trigonal Pt$_{2}$PdTe$_{6}$ [P$\bar{3}$1m] / r2SCAN meta-GGA (remark: doubtful: it includes the strain energy of another functional's geometry) / energy of formation -0.41 eV per atom
tetragonal La$_{2}$Y$_{2}$Ge$_{2}$O [I4/mmm] / r2SCAN meta-GGA / energy of formation -1.59 eV per atom
monoclinic Ni$_{3}$Cu$_{4}$ [C2/m] / BEEF-vdW (remark: doubtful: it includes the strain energy of another functional's geometry) / energy of formation 0.04 eV per atom
triclinic FeGe$_{3}$ [P$\bar{1}$] / HSE06 hybrid DFT (remark: doubtful: it includes the strain energy of another functional's geometry) / energy of formation 0.40 eV per atom
Zr6SnBi2 [P-62m] / AM05 (remark: doubtful: it includes the strain energy of another functional's geometry) / energy of formation -0.41 eV per atom
trigonal Co$_{2}$Ga$_{2}$Sn [P$\bar{3}$m1] / DFT (PBEsol) / energy of formation -0.20 eV per atom
orthorhombic AlBi₂Se₄ [No. 55] / SG4 / energy of formation -0.43 eV per atom
tetragonal CaLa$_{2}$Pt$_{2}$ [P4/mbm] / DFT (PBEsol) / energy of formation -0.90 eV per atom